r2SCAN meta-GGA run on BaGe₂O₄ in #62 finished: ρ = 4.72 g/cm^3, decomposition energy (negative if stable) = 76 meV per atom, cohesive energy = 5.13 eV atom⁻¹
r²SCAN+U run on Ag₃NiNbO₅ in #99 finished: ρ = 6.65 g/cm^3, decomposition energy (negative if stable) = 244 meV per atom, electronic DOS g(E_F) = 0.16 per eV per atom
r2SCAN meta-GGA run on Y₃CuO₅ in #11 finished: ρ = 5.30 g/cm^3, decomposition energy (negative if stable) = 57 meV per atom
r²SCAN+rVV10 run on RuSnSi₂As₅ in #61 finished: ρ = 5.79 g/cm^3, decomposition energy (negative if stable) = 142 meV per atom, cohesive energy = 3.99 eV atom⁻¹, electronic DOS g(E_F) = 0.25 per eV per atom
r²SCAN+rVV10 run on ZnAl₂SnO₆ in #2 finished: ρ = 5.09 g/cm^3, decomposition energy (negative if stable) = 108 meV per atom, cohesive energy = 5.51 eV atom⁻¹
r2SCAN meta-GGA run on In2TaO5 in I4/m finished: ρ = 7.05 g/cm^3, decomposition energy (negative if stable) = 117 meV per atom, cohesive energy = 5.61 eV atom⁻¹
r²SCAN+rVV10 run on YBiCoS₅ in #2 finished: ρ = 5.15 g/cm^3, decomposition energy (negative if stable) = 192 meV per atom, cohesive energy = 4.30 eV atom⁻¹
r2SCAN meta-GGA run on YPO4 in P-4m2, no spin finished: ρ = 3.20 g/cm^3, cohesive energy = 6.25 eV atom⁻¹ [observed: YPO4 (I41/amd): density 4.31 g/cm³]
r²SCAN+U run on Cu₃FeO₃ in #29 finished: ρ = 5.11 g/cm^3, decomposition energy (negative if stable) = 80 meV per atom
r²SCAN+U run on Lu₄FeSbO₁₀ in #14 finished: ρ = 8.18 g/cm^3, decomposition energy (negative if stable) = 85 meV per atom
r2SCAN meta-GGA run on Ta₅C₃ in #166 finished: ρ = 14.76 g/cm^3, decomposition energy (negative if stable) = 127 meV per atom, cohesive energy = 8.41 eV atom⁻¹, electronic DOS g(E_F) = 0.50 per eV per atom
r2SCAN meta-GGA run on Zr₃Si₂ in #127 finished: ρ = 5.85 g/cm^3, cohesive energy = 6.21 eV atom⁻¹, electronic DOS g(E_F) = 0.762 per eV per atom [observed: density 5.86 g/cm³ (D5_a tetragonal)]
r2SCAN meta-GGA run on GaTiN in #64 finished: ρ = 5.77 g/cm^3, decomposition energy (negative if stable) = 56 meV per atom, cohesive energy = 5.34 eV atom⁻¹, electronic DOS g(E_F) = 0.34 per eV per atom
r2SCAN meta-GGA run on Rb₂CuVO₄ in #62 finished: ρ = 3.87 g/cm^3, decomposition energy (negative if stable) = 36 meV per atom, cohesive energy = 4.74 eV atom⁻¹
r2SCAN meta-GGA run on Sr2ZnI6 in C2/m finished: ρ = 4.02 g/cm^3, decomposition energy (negative if stable) = 15 meV per atom, cohesive energy = 2.93 eV atom⁻¹
r2SCAN meta-GGA run on BaZnO in #139 finished: ρ = 5.29 g/cm^3, decomposition energy (negative if stable) = 325 meV per atom, cohesive energy = 3.66 eV atom⁻¹, electronic DOS g(E_F) = 0.26 per eV per atom